DFT results

| crystal | system | theory | remark | result |
|---|---|---|---|---|
| clean TiN(100) | reaction Mo(CO)6 → Mo(CO)5* + CO* at a full inhibitor layer of thiophene (bound by thiophene → C4H3S* + ½ H2; 3.9 per nm²), less one molecule per cell,, 1.78 nm² surface unit cell | rev-vdW-DF2//r2SCAN+rVV10 | not checked against measurements; the inhibitors move aside, over an unknown barrier | E_TS relative to the separated reactants 0.30 eV; transition-state energy relative to the adsorbed state 1.07 eV; TS energy on the inhibited surface relative to that on the uninhibited surface, each at its best site 0.87 eV |
| Cu (111), bare | reaction [C8H18O3P]* + Ru(tmm)(CO)3 → [C8H18O3P]Ru(tmm)(CO)2* + CO (Ru(tmm)(CO)3 = tricarbonyl(trimethylenemethane)ruthenium) at a full inhibitor layer of octylphosphonic acid (bound by OctPO3H2 → PC8H18O3* + ½ H2; 5.4 per nm²), less one molecule per cell,, 1.48 nm² surface unit cell | rev-vdW-DF2//r2SCAN+rVV10 | not checked against measurements; from a constrained structure, not a true saddle; its electronic state is in doubt; the reference layer relaxed to a lower form | E_TS relative to the separated reactants 3.98 eV; transition-state energy relative to the adsorbed state 4.31 eV |